Calculated properties

Formula; System; Method; Remark; Adsorption energy (negative if bound) [eV]; Formation energy (against CH4(g) and H2(g)) [eV]
PhEt adsorbed on Mo(321); PhEt: ethylbenzene; r2SCAN+rVV10//rev-vdW-DF2; the same calculation in rev-vdW-DF2 missed its lab check; -3.01; 5.57